Calculated properties

r2SCAN run on SrIrZn2 (space group R3m), biaxially strained by -4.5% in the (0001) plane (remark: without LO-TO splitting) finished: ω_max(Γ) = 281 cm-1